Calculated properties

r2SCAN+rVV10 with HSE06 band edges gives I41/amd Sn(110) on P3121 AlPO4(0001) (remark: this method failed a lab check: a barrier's change between two metals on one substrate) a Schottky barrier Φn of 2.91 eV and a Schottky barrier Φp of 4.93 eV.
r2SCAN+rVV10 with HSE06 band edges predicts that the cubic VN(100)/orthorhombic FeP2(101) interface (remark: this method failed a lab check: a barrier's change between two metals on one substrate) has a Schottky barrier Φn of 0.969 eV and a Schottky barrier Φp of 0.646 eV.
r2SCAN+rVV10 with HSE06 band edges predicts that the NiAl(110)–AlF3(11−20) interface has a Schottky barrier Φn of 2.50 eV.
r2SCAN+rVV10 with HSE06 band edges gives the hexagonal Zr(0001)/cubic SiGe(110) interface (remark: this method failed a lab check: a barrier's change between two metals on one substrate) a Schottky barrier Φn of 0.612 eV and a Schottky barrier Φp of 0.397 eV.
r2SCAN+rVV10 with HSE06 band edges predicts that the tetragonal TiAl3(112)/tetragonal ZnGa2S4(100) interface (remark: this method failed a lab check: a barrier's change between two metals on one substrate) has a Schottky barrier Φn of 1.45 eV and a Schottky barrier Φp of 2.13 eV.
r2SCAN+rVV10 with HSE06 band edges predicts that the orthorhombic Nb5B6(010)/trigonal La2O3(0001) interface (remark: this method failed a lab check: a barrier's change between two metals on one substrate) has a Schottky barrier Φn of 1.35 eV and a Schottky barrier Φp of 3.92 eV.
r2SCAN+rVV10 with HSE06 band edges predicts that P-6m2 WC(10-10) on P42/nmc ZrO2(001) (remark: this method failed a lab check: a barrier's change between two metals on one substrate) has a Schottky barrier Φn of 1.85 eV and a Schottky barrier Φp of 3.84 eV.
r2SCAN+rVV10 with HSE06 band edges gives In(101)/1L-TiS3 (remark: this method failed a lab check: a barrier's change between two contacts, against spectra) a Schottky barrier Φn of 0.186 eV and a Schottky barrier Φp of 0.929 eV.
r2SCAN+rVV10 with HSE06 band edges predicts that the D03 Fe3Si(111)/hexagonal CdS(10-10) interface (remark: this method failed a lab check: a barrier's change between two metals on one substrate) has a Schottky barrier Φn of 0.285 eV and a Schottky barrier Φp of 1.91 eV.
r2SCAN+rVV10 with HSE06 band edges gives Fd-3m LaRh2(100) on Pnma MoO3(100) (remark: this method failed a lab check: a barrier's change between two metals on one substrate) a Schottky barrier Φn of 0.143 eV and a Schottky barrier Φp of 3.06 eV.
r2SCAN+rVV10 with HSE06 band edges predicts that the rutile-type RuO2(100)/cubic AlP(110) interface (remark: this method failed a lab check: a barrier's change between two metals on one substrate) has a Schottky barrier Φn of 1.17 eV and a Schottky barrier Φp of 1.09 eV.
r2SCAN+rVV10 with HSE06 band edges gives the 3C-Ag(111)/α-SrTa2O6(100) interface (remark: this method failed a lab check: a barrier's change between two metals on one substrate) a Schottky barrier Φn of 0.474 eV and a Schottky barrier Φp of 4.33 eV.